Compound & Space group & System & Functional & Remark & Result & measured \\
\hline
orthorhombic AsMgScTa & Pmmn, no. 59 & - & DFT (r2SCAN) & - & density 6.526 g/cm³; mean distance to the nearest neighbour 2.631 Å; lattice constant a 3.398 Å; lattice constant b 5.417 Å; lattice constant c 8.989 Å; mean distance from the Mg site to its 6 nearest neighbours 3.003 Å & - \\
tetragonal Ba3Sn2 & P4_32_12, no. 96 & +1% [001] uniaxial strain & PBE0@PBE & - & theoretical smallest direct gap 1.620 eV & - \\
trigonal SSeZr & P3m1, no. 156 & - & HSEsol & - & theoretical band gap 1.05 eV & SSeZr (P-3m1): band gap = 1.46 eV (single crystal, n-type, approximate) \\
NiTe & - & sheet, +2.4% biaxial strain in its plane & PET-OMat-S (machine-learned potential) & - & energy relative to the unstrained cell 5.865 meV/atom; mean in-plane stress, positive in tension 1.182 N/m & - \\
rhombohedral C2FeNiO6 & R-3, no. 148 & - & DFT (PBE) & not the ground state & net magnetic moment 0.21 μB/atom & - \\
HfCrO4 & P21/c & - & PBE+U & - & largest spin moment on one atom 2.130 μB & - \\
rock salt cadmium telluride & - & -0.75% [110] uniaxial strain & revTPSS & - & density of states within about 0.2 eV of the Fermi level 0.390 states/eV per atom; mean Fermi velocity 5.311 10⁵ m/s & - \\
Ga2AsBi & P-4m2 & on the lattice of In2AsBi & DFT (r2SCAN) & - & mean distance to the nearest neighbour 2.935 Å; mean distance from the Ga site to its 8 nearest neighbours 3.194 Å & - \\